compound, symmetry, case, functional, remark, result
L10 NiCu, P4/mmm, "gold-for-copper substitution (AuCu), sublattice concentration 1/16", GGA-PBEsol, doubtful, density of states within about 0.4 eV of the Fermi energy 1.124 states/eV per atom
monoclinic Ti4MoN5, C2/m, "neutral titanium vacancy defect (VTi) (site 2 of 2), 30 atoms per supercell", LDA, -, density of states within about 0.4 eV of the Fermi energy 0.354 states/eV per atom
B2 LiHg, -, "lead-for-mercury substitution (PbHg), sublattice concentration 1/16", SCAN, -, density of states within about 0.4 eV of the Fermi energy 0.294 states/eV per atom
tetragonal FeS, P4/nmm, "neutral sulfur vacancy defect (VS), 32 atoms per supercell", vdW-DF-cx, -, density of states within about 0.4 eV of the Fermi energy 0.649 states/eV per atom; spin polarization around the Fermi energy -14.21 %; total spin magnetic moment of the cell 4.593 μ_B; maximum site-projected spin moment 1.539 μ_B